First-principles data

Within GGA-PBEsol, K4TiCO6 (space group C2) is found to have an E_f of -2.02 eV atom⁻¹. Within PET-OMat-S (machine-learned potential), AuIn3 (space group I4/mmm) is found to have an E_f of -0.03 eV atom⁻¹. Within GGA-PBEsol, Sc2ZnSiO6 (space group P21/c) is found to have an E_f of -2.94 eV atom⁻¹. Within r²SCAN, monoclinic N6 Sc5 Y1 (space group #12) (remark: doubtful: it includes the strain energy of another functional's geometry) is found to have an E_f of -2.14 eV atom⁻¹.